{"compound": "RbKSb2S4", "space_group": "C2", "system": "Sn substituting for Sb (site 2 of 2), 1 in 8", "method": "LDA", "remark": "doubtful: it includes the strain energy of another functional's geometry", "substitution energy [eV]": 0.2}
{"compound": "NbRh", "space_group": "Pmma", "system": "(110) slab, 7.8 Å thick", "method": "r²SCAN", "surface energy σ [J/m²]": 2.6}
{"compound": "Sc6S5", "space_group": "C2/m", "method": "r2SCAN+SOC", "DOS within ~0.4 eV of EF [states/eV per atom]": 0.502}
{"compound": "HgC4N2H4Br2", "space_group": "C2/m", "method": "r²SCAN", "calculated band-gap energy [eV]": 2.5}
{"compound": "InGa3Al2P6", "space_group": "C2", "system": "(100) slab, 11.7 Å thick", "method": "N12-SX", "calculated minimum direct energy gap [eV]": 1.969}
{"compound": "Ba6Au3AsP2", "space_group": "Immm", "method": "SOGGA11", "remark": "doubtful", "electron effective mass m* [m_e]": 0.15}
{"compound": "TiTaNbRu3", "space_group": "P4mm", "method": "r2SCAN+SOC", "remark": "doubtful: it includes the strain energy of another functional's geometry", "formation enthalpy [eV per atom]": -0.5}
{"compound": "Hf2Co12Si7", "space_group": "P-6", "system": "neutral vacancy on the Co sublattice (9-fold site), 42-atom supercell", "method": "GGA-PBEsol", "remark": "doubtful: the moment doesn't fit the electron count, so bands are partly filled on this k-mesh", "total spin magnetic moment of the cell [Bohr magnetons]": 0.868, "maximum site-projected spin moment [Bohr magnetons]": 0.122}
{"compound": "ZnVO3", "space_group": "P-1", "method": "GGA-PBEsol", "formation enthalpy [eV per atom]": -1.9}
{"compound": "CoNi5Ga2", "space_group": "I4/mmm", "method": "GGA-PBEsol", "Debye characteristic temperature from elastic data [K]": 445.4}
{"compound": "NaLaOsH6", "space_group": "F-43m", "system": "Ba substituting for Na, 1 out of 8", "method": "HSE06", "remark": "doubtful", "total spin magnetic moment of the cell [Bohr magnetons]": 0.250, "maximum site-projected spin moment [Bohr magnetons]": 0.015}
{"compound": "YRh2Ga2", "space_group": "Cmme", "system": "In substituting for Ga (4-fold site), 1 in 12", "method": "r²SCAN", "DOS within ~0.4 eV of EF [states/eV per atom]": 0.469}